Simulation summary

Calculations on C₃OZr₄ in Cmmm with r2SCAN (remark: metallic, and in good metals electrons carry most of the heat) yield an electronic thermal conductivity by Wiedemann Franz at 300 K of 42 W/(m K), a bulk over shear modulus of 1.39, a longitudinal sound speed of 8.12 km/s, a transverse sound speed of 4.93 km/s, a mean sound speed of 5.44 km/s, a Debye temperature of 692 K and a minimum lattice thermal conductivity of 1.8 W/(m K).